DFT results

Formula  Space group  System  Theory  Remark  Result
orthorhombic perovskite NaUO<sub>3</sub>(100) surface  -  2 O termination above NaO, from the bulk band edges  r2SCAN+U  -  electron affinity 2.60 eV
ordered Hf<sub>0.5</sub>Zr<sub>0.5</sub>O<sub>2</sub>  No. 7  (Al<sub>Zr</sub> + Ta<sub>Hf</sub>) complex, ordered mixed crystal  r²SCAN  some electrons of Al_Zr–Ta_Hf(-3) may be the host's own  transition level above valence band (-2/-3) 4.40 eV
ThP<sub>7</sub>(010) surface  No. 19  P termination above half a plane of P and 3 P  r²SCAN  -  outer atoms move out from slab middle (P) -0.17 Å
La2Pd2O5  P42/m  Hf on La's site, in the growth that favours it most  r2SCAN with HSE06 band edges  further charges may be stable  formation energy with Fermi level in mid gap 1.89 eV
Mn2.5V2.5SiB2  I4/mcm  random alloy  r²SCAN  -  mixing energy 15.0 meV/atom; interaction parameter 0.096 eV per shared site; net spin moment 0.55 μB/atom; density 6.13 g/cm³; volume above Vegard's law 0.5 %
SnGeS<sub>3</sub>(110) surface  No. 14  Sn termination above S, from the bulk band edges  HSE  -  electron affinity 3.24 eV
BaAl2Si2  Cmcm  (001) surface, ending in half a plane of Ba over Si  r²SCAN  -  tensile surface stress averaged over directions 1.5 N/m
Hg4BeSe5  I-4  N on Se's site, site 8g at 0.08 0.82 0.79  r2SCAN+rVV10 with HSE06 band edges  further charges may be stable  transition level above valence band (+1/-1) 0.06 eV; transition level below conduction band (+1/-1) 0.56 eV
MgBeS<sub>2</sub>  No. 122  Cl<sub>S</sub>  r2SCAN with HSE06 band edges  further charges may be stable  unpaired electrons (charge +1) 0.00; unpaired electrons (charge 0) 1
monoclinic ZrO2  P21/c  Ge on Zr's site next to a vacancy of Zr  HSE  Ge_Zr–v_Zr(-4) may not be converged  metastable transition level above valence band (-3/-4) 2.05 eV; metastable transition level below conduction band (-3/-4) 3.16 eV; metastable transition level above valence band (-4/-5) 4.36 eV; metastable transition level below conduction band (-4/-5) 0.85 eV
rutile SnO2  P42/mnm  Al on Sn's site next to Zn on Sn's site  r²SCAN  -  binding energy (positive if they attract) (Al_Sn(-1) + Zn_Sn(-1) → Al_Sn–Zn_Sn(-2)) -0.07 eV; binding energy (positive if they attract) (Al_Sn(-1) + Zn_Sn(-2) → Al_Sn–Zn_Sn(-3)) -0.72 eV
Sc2GeSe4  Fd-3m  F on Se's site, in the growth that favours it most  r2SCAN+rVV10 with HSE06 band edges  -  formation energy with Fermi level in mid gap 1.27 eV
NaRhZrO4  Imma  F on O's site, site 8i at 0.21 0.25 0.0, in the growth that favours it most  r2SCAN with HSE06 band edges  further charges may be stable  formation energy with Fermi level at valence band top (charge +1) -0.03 eV
NiMnSc2O6  P21/c  (010) surface, ending in O over O and Sc  r2SCAN+U  -  computed gap at face 1.44 eV
Ba3V4O13  C2/c  neutral V vacancy, site 8f at 0.09 0.19 -0.0, V-rich  r²SCAN  -  unrelaxed formation energy 16.71 eV; change of net moment 1 μB
wurtzite-stannite Cu<sub>2</sub>CdSiSe<sub>4</sub>(120) surface  -  CuSe termination above CdSe and Se  r²SCAN  -  outer atoms move out from slab middle (Cu) -0.66 Å; outer atoms move out from slab middle (Se) -0.01 Å